First-principles data

Calculations on C-substituted InN (P63mc, In-site dopant fraction 1.39%, dopant density 4.5×10²⁰ cm⁻³) (periodic array of neutral dopants, at the undoped r2SCAN lattice, a competing form, site symmetry 3m) with DFT (r2SCAN) (remark: not checked against measurements) yield an energy relative to the preferred form with site symmetry m of 0.34 eV, a ⟨d_NN⟩ around C of 1.794 angstrom, a smallest first-neighbour distance around carbon of 1.421 angstrom, a max. C NN distance of 2.913 angstrom and a displacement Δr of C relative to the host lattice site of 0.59 angstrom.